Calculated properties

formula & symmetry & system & functional & result & experimental value \\
\hline
wurtzite CdS & P63mc & (10-10) surface, 14.3 Å film & HSE06@PBE & computed minimum direct band gap 2.288 eV & bulk CdS (hexagonal, P63mc): band gap = 2.42 eV \\
monoclinic Zr2HfBa3O9 & P2/m, monoclinic & - & PBE0@PBE & computed largest energy gap near the Fermi level 5.848 eV; computed gap between the highest occupied and lowest unoccupied levels 5.848 eV & - \\
CaRh2O4 & Fd-3m & - & AM05 & computed band gap E_g 1.13 eV & - \\
Nb2AlC MAX phase & P63/mmc & (10-10) surface, 5.4 Å film & SevenNet-0 (machine-learned potential) & surface energy γ 2.45 J m⁻² & - \\